DFT results

With r2SCAN+U, we obtain for MnCaP2O7 (space group P-1, triclinic) a maximum sphere-projected spin moment of 4.30 μB.

With r2SCAN, we obtain for Zr2Mn17 (space group Cm) a maximum sphere-projected spin moment of 3.72 μB.

Calculations on TaCs2I5Cl (space group I4mm, tetragonal) with r2SCAN+rVV10 yield a maximum sphere-projected spin moment of 0.51 μB.

With r2SCAN, we obtain for Ni5EuP3 (space group Cmcm, orthorhombic) a maximum sphere-projected spin moment of 6.70 μB.

With r2SCAN+U, we obtain for MnSiO3 (space group P21/c, monoclinic) a maximum sphere-projected spin moment of 4.23 μB and an energy of the lowest competing magnetic order relative to the lowest altermagnetic order of -0.7 meV per magnetic atom.

Calculations on TcRb2I4Br2 (space group C2/m, monoclinic) with r2SCAN+rVV10 yield a maximum sphere-projected spin moment of 2.21 μB.

Calculations on Ni3FeCa2As4 (space group P-4m2, tetragonal) with r2SCAN yield a maximum sphere-projected spin moment of 2.88 μB.

Calculations on CoS (space group P4/m, tetragonal) with r2SCAN yield a maximum sphere-projected spin moment of 2.05 μB and an energy of the lowest competing magnetic order relative to the lowest altermagnetic order of -27 meV per magnetic atom.